DFT results

1. FeNiCr2O8, sheet: SevenNet-0 (machine-learned potential) mixing enthalpy ΔH$_{mix}$ with respect to NiCrO$_{4}$ and FeCrO$_{4}$ in the same 2D structure 1.431 meV/atom